Computed values

compound; space group; case; theory; remark; result
half-Heusler DyPtBi; -; -; r²SCAN; -; "N(E) within ~0.2 eV of E_F 2.519 states/eV per atom; Fermi-surface average of v_F 0.498 10⁵ m/s; spin polarization ratio near the Fermi energy -94.62 %; largest on-site spin moment 4.856 μ_B"
NbWMoC3; P3m1; B substituting for C (next to 3 Mo and 3 Nb), 1 in 12; GGA-PBE; -; substitution energy E_sub 0.93 eV
AlBN2; R3m; (11-20) surface, 4.3-Å-thick slab; PBEsol+D3(BJ); doubtful: it includes the strain energy of another functional's geometry; surface energy per unit area 2.21 J/m²
Li3Ga2AlS5O; Cm; -; WC; -; ΔH_mix relative to Li3Ga2AlO6 (C2/m) and Li3Ga2AlS6 (C2/m) 78.25 meV/atom